Calculated properties

α-Al2O3 in R-3c, C on Al's site next to Zn on Al's site, charge +2, C1 symmetry by RPBE at r2SCAN's lattice → mean distance from C to 3 O neighbours (for the defect's C) 1.304 Å
alpha-quartz silicon dioxide in P3$_{2}$21, trigonal, C incorporated on the Si sublattice next to interstitial Na, C1 geometry, q = +1 by r2SCAN meta-GGA → mean distance from C to 3 O neighbours (for the defect's C) 1.382 Å, net spin moment 0 μB